According to r2SCAN, BaPdZn (space group P213) has an electrons per atom (filled shells, Ba 5p) of 6.0, a band centre from the Fermi level (filled shells, Ba 5p) of -14.15 eV, an electrons per atom (filled shells, Pd 4d) of 9.7, a band centre from the Fermi level (filled shells, Pd 4d) of -3.02 eV, an electrons per atom (filled shells, Zn 3d) of 10 and a band centre from the Fermi level (filled shells, Zn 3d) of -7.26 eV.

According to r2SCAN, BaAlNbO5 (space group C2/c) has a field gradient Vzz (Ba) of 18.7 ×10²¹ V/m², a field gradient's asymmetry (Ba) of 0.30, a quadrupole coupling size (Ba) of 107 MHz, a highest NQR line (Ba) of 54.2 MHz, a field gradient Vzz (Al) of -0.62 ×10²¹ V/m² and a field gradient's asymmetry (Al) of 0.65.

At the r2SCAN+rVV10 level, C6H7ClN4O2 (space group C2/c) shows an electrons per atom (filled shells, N 2p) of 3.0, a band centre from the valence band top (filled shells, N 2p) of -4.89 eV, an electrons per atom (filled shells, Cl 3p) of 5.0 and a band centre from the valence band top (filled shells, Cl 3p) of -3.33 eV.

At the r2SCAN level, Hf3Rh2Zn3 (space group P-62m) shows a permittivity at 633 nm (ε1) of -6.3 and a permittivity at 633 nm (ε2) of 16.

According to r2SCAN, Ba2MgAu3Ge4 (space group P-4m2) has a colour CIELAB (L*) of 72, a colour CIELAB (a*) of 3, a colour CIELAB (b*) of 0.00 and a colour CIELAB (C*) of 3.

At the r2SCAN shifted to the HSE06 gap level, RbLu2CuSeS3 (space group Cmcm) shows a calculated onset above band gap of 0.47 eV, an onset of direct absorption at 10 per μm of 3.73 eV, a direct absorption at 589 nm of 0.072 per μm and an efficiency of an ideal solar cell 0.5 μm thick by direct absorption of 9.7 %.

According to r2SCAN, La(SH)3 (space group P63/m) has a distance to the next valence band of 0.70 eV.

According to r2SCAN, AuGaSb (space group P-1) has a states at Fermi level with spin-orbit coupling of 0.31 per eV per atom.

According to r2SCAN, Ca4PdAl3 (space group Pmm2) has a nearest neighbours (Pd–Al) of 2.52 Å, a nearest neighbours (Al–Al) of 2.68 Å, a nearest neighbours (Ca–Pd) of 3.03 Å and a nearest neighbours (Ca–Al) of 3.10 Å.

According to r2SCAN+rVV10 shifted to the HSE06 gap, vacancy-ordered double perovskite potassium hexabromopalladate(IV) has a refractive index at long wavelengths of 2.37, an electronic permittivity of 5.62, a refractive index at 589 nm of 3.13, an onset of direct absorption at 1 per μm of 1.84 eV, a calculated onset above band gap of 0.65 eV and an onset of direct absorption at 10 per μm of 2.09 eV.

At the r2SCAN+rVV10 level, CsPaPo3 (space group Pm-3m) shows a nearest neighbours (Pa–Po) of 3.03 Å and a nearest neighbours (Cs–Po) of 4.28 Å.

According to r2SCAN, WMo2Ga8 (space group C2/m) has an electrons per atom (filled shells, W 5d) of 5.3, a band centre from the Fermi level (filled shells, W 5d) of -2.61 eV, an electrons per atom (filled shells, Mo 4d) of 5.6, a band centre from the Fermi level (filled shells, Mo 4d) of -2.10 eV, an electrons per atom (filled shells, Ga 4s) of 1.0 and a band centre from the Fermi level (filled shells, Ga 4s) of -6.86 eV.

At the r2SCAN level, AlAsTe (space group Pca21) shows a nearest neighbours (Al–As) of 2.56 Å and a nearest neighbours (As–Te) of 2.59 Å.

At the r2SCAN level, RhPt2Cu (space group Cmmm) shows a field gradient Vzz (Rh) of 4.31 ×10²¹ V/m², a field gradient's asymmetry (Rh) of 0.42, a field gradient Vzz (Cu) of -1.12 ×10²¹ V/m², a field gradient's asymmetry (Cu) of 0.17, a quadrupole coupling size (Cu) of 5.93 MHz and a highest NQR line (Cu) of 2.98 MHz.

At the r2SCAN level, Mn2SbAs (space group P-6m2) shows an interband ε2 (3 eV) of 10 and an interband ε2 (5 eV) of 8.1.

At the r2SCAN level, Ca4AgSnN2 (space group Amm2) shows a states at Fermi level with spin-orbit coupling of 0.24 per eV per atom.

At the r2SCAN level, Zr4SbAsP2 (space group P-6m2) shows a mean interband ε2 from 800 to 2500 nm of 35.

At the HSE06 level, KNaBa2(BO3)2 (space group C2/m) shows a calculated least direct gap of 5.26 eV and a calculated band gap with spin-orbit coupling of 5.13 eV.

According to r2SCAN, La3Mg2Pd3In (space group Amm2) has a shear modulus of 24.3 GPa, a Young's modulus of 65.0 GPa, a Poisson ratio of 0.34, a density of 6.87 g/cm³, a hydrostatic bulk modulus of 67.2 GPa and a universal anisotropy index of 0.39.

At the r2SCAN level, LaMg2AuGa (space group I4mm) shows a unscreened plasma energy of free electrons of 4.48 eV, a least unscreened plasma energy over polarisations of 4.32 eV, a lowest plasmon of 11.59 eV, a plasmonic quality −ε1/ε2 at 633 nm of 0.50, a sunlight absorbed by an opaque piece of 36 % and a daylight through a 10 nm film of 27 %.

At the r2SCAN+rVV10 level, Li3Y2PaTe6 (space group C2/m) shows a volume of 28.6 Å³ per atom.

According to r2SCAN+U+rVV10, CsCdVCl6 (space group C2) has a hole mass (at 4° from a) of 7.3 m_e, a hole mass (along b) of 36 m_e and a hole mass (at 4° from the normal to the ab plane) of 45 m_e.

At the r2SCAN level, Y2Pd6Sn (space group P-3m1) shows an interband ε2 (0.5 eV) of 67, an interband ε2 (0.75 eV) of 42, an interband ε2 (1 eV) of 24, an interband ε2 (1.25 eV) of 19, an interband ε2 (1.5 eV) of 21 and an interband ε2 (2 eV) of 21.

According to r2SCAN+U, CeIn2GaCl6 (space group P21/c) has a site moments (Ce) of 0.99 μB.